Simulation summary

RPBE-D3//r2SCAN+rVV10 run on trisilylamine adsorbed on fluorinated bixbyite In2O3(111), with 3.4 bridging F per nm², coverage 0.56 per nm², reacted: split into Si3NH8 (on O) and H (on O), 1 Si-H bond opened (remark: not checked against measurements; electrons probably enter the slab's conduction band, so it's sensitive to the cell and method; other products may be lower) finished: adsorption energy of the reacted state relative to the gas-phase molecule (negative if exothermic) = -2.20 eV
HSE06-D3//r2SCAN+rVV10 run on EtOH adsorbed on bare amorphous HfO2, coverage 0.84 per nm², reacted: split into C2H5O (on Hf) and H (on O), 1 O-H bond opened (remark: not checked against measurements; one small patch, and a learned potential made the glass; other products may be lower) finished: adsorption energy of the reacted state relative to the gas-phase molecule (negative if exothermic) = -2.11 eV